First-principles data

Crystal & Space group & System & Theory & Remark & Result \\
\hline
tetragonal BeCd$_{2}$HgS$_{4}$ & I$\bar{4}$2m, tetragonal & - & r2SCAN & - & median of the energy distribution of optical transitions 6.013 eV \\
CdSc2SnO6 & R3 & +1% uniaxial strain along [0001] & PBEsol & - & median of the energy distribution of optical transitions 7.422 eV; energy relative to the unstrained structure 0.531 meV atom⁻¹; applied uniaxial stress (σ > 0 for tension) 1.631 GPa \\
orthorhombic ordered Mg$_{0.5}$Cd$_{0.5}$Se & Amm2, orthorhombic & +1% biaxial strain in the (100) plane, other dimensions held & PBEsol & - & median of the energy distribution of optical transitions 5.248 eV; energy relative to the unstrained structure 0.590 meV atom⁻¹; mean biaxial stress (tension positive) 0.471 GPa \\
triclinic ZnGa$_{2}$S$_{2}$TeSe & P1, triclinic & +0.8% uniaxial strain along [001] & SCAN+rVV10 & - & median of the energy distribution of optical transitions 5.382 eV \\
beta-MoSi$_{2}$ & P6$_{2}$22, hexagonal & - & PBEsol & - & median of the energy distribution of optical transitions 2.954 eV \\
monoclinic Na$_{4}$AlGaF$_{10}$ & C2/m, monoclinic & - & PBEsol & - & median of the energy distribution of optical transitions 14.46 eV \\
monoclinic Cd$_{3}$SnSi$_{2}$O$_{8}$ & C2/m, monoclinic & - & Hartree-Fock & - & median of the energy distribution of optical transitions 16.56 eV \\
monoclinic Ti$_{2}$Pt$_{2}$S$_{3}$Se$_{5}$ & Pm, monoclinic & - & SCAN & - & median of the energy distribution of optical transitions 2.215 eV \\
tetragonal BaCu$_{2}$GeS$_{4}$ & I$\bar{4}$2m, tetragonal & - & RS-DDH & - & median of the energy distribution of optical transitions 6.769 eV \\
rhombohedral ZnInAsSe & R3m, rhombohedral & +3% biaxial strain in the (0001) plane & r2SCAN & - & median of the energy distribution of optical transitions 4.118 eV; energy relative to the unstrained structure 16.43 meV atom⁻¹; mean biaxial stress (tension positive) 3.305 GPa \\
LaTaN2O & Fmmm & started as C2/m & r2SCAN & - & median of the energy distribution of optical transitions 4.580 eV; ΔE (vs. Fmmm phase) 0.000 meV atom⁻¹ \\
LiNbO3-type ZnGeO3 & R3c & - & PBEsol & - & median of the energy distribution of optical transitions 8.865 eV \\
cubic Rb$_{3}$CoH$_{6}$ & Fm$\bar{3}$m, cubic & +2.4% biaxial strain in the (111) plane & TASK & - & median of the energy distribution of optical transitions 9.155 eV \\
Ta2O5 & C2/m & - & mBJ & - & median of the energy distribution of optical transitions 9.449 eV \\
scheelite-type ZrSiO$_{4}$ & - & at 12 GPa & r2SCAN & - & median of the energy distribution of optical transitions 10.36 eV \\
orthorhombic Ca$_{2}$CdZnSe$_{4}$ & Amm2, orthorhombic & - & HSE06 & - & median of the energy distribution of optical transitions 6.189 eV \\
cubic NaBaP & F$\bar{4}$3m, cubic & - & HSE06+BSE & - & median of the energy distribution of optical transitions 3.623 eV \\
monoclinic SnTa$_{2}$O$_{6}$ & C2/c, monoclinic & - & PBEsol & - & median of the energy distribution of optical transitions 5.855 eV \\
rhombohedral K$_{2}$NaYCl$_{6}$ & R$\bar{3}$, rhombohedral & -1.5% biaxial strain in the (0001) plane & r2SCAN & - & median of the energy distribution of optical transitions 10.22 eV; energy relative to the unstrained structure 1.826 meV atom⁻¹; mean biaxial stress (tension positive) -0.588 GPa \\
tetragonal PICl$_{6}$ & P$\bar{4}$2$_{1}$m, tetragonal & at 8 GPa & r²SCAN+D3(BJ) & - & median of the energy distribution of optical transitions 7.750 eV \\
monoclinic Bi$_{2}$AlS$_{4}$I & C2/m, monoclinic & -2% biaxial strain in the (001) plane & PBEsol & - & median of the energy distribution of optical transitions 3.800 eV; energy relative to the unstrained structure 5.391 meV atom⁻¹; mean biaxial stress (tension positive) -1.680 GPa \\
tetragonal Mg$_{3}$BN$_{3}$ & P4/mmm, tetragonal & - & mBJ & - & median of the energy distribution of optical transitions 8.924 eV \\
monoclinic W$_{2}$AlInO$_{8}$ & Cm, monoclinic & - & r2SCAN & - & median of the energy distribution of optical transitions 5.764 eV \\
monoclinic P$_{2}$S$_{3}$ & P2$_{1}$/m, monoclinic & - & rev-vdW-DF2 & doubtful: so small a gap may close between the k-points & median of the energy distribution of optical transitions 1.541 eV \\
tetragonal ordered Sn$_{0.625}$Ge$_{0.375}$O & I4mm, tetragonal & - & mBJ & - & median of the energy distribution of optical transitions 4.952 eV \\
monoclinic ordered HgSe$_{0.75}$S$_{0.25}$ & Pm, monoclinic & - & r²SCAN+D4 & - & median of the energy distribution of optical transitions 4.363 eV \\
monoclinic YScC$_{3}$N$_{6}$ & Cm, monoclinic & - & r2SCAN & - & median of the energy distribution of optical transitions 6.705 eV \\
orthorhombic Bi$_{2}$O$_{2}$Se & Immm, orthorhombic & on the lattice of Bi2O2S & HSE06 & - & median of the energy distribution of optical transitions 4.631 eV \\
rock-salt CaO & Fm-3m & - & rev-vdW-DF2 & - & median of the energy distribution of optical transitions 8.677 eV \\
monoclinic AuP$_{3}$O$_{8}$ & C2/m, monoclinic & - & SCAN+rVV10 & - & median of the energy distribution of optical transitions 11.92 eV \\
trigonal HfTi$_{2}$S$_{4}$Se$_{2}$ & P$\bar{3}$m1, trigonal & - & r²SCAN+D3(BJ) & - & median of the energy distribution of optical transitions 2.041 eV \\
monoclinic RuO$_{4}$ & C2/c, monoclinic & +1.5% uniaxial strain along [100] & TASK & - & median of the energy distribution of optical transitions 4.822 eV \\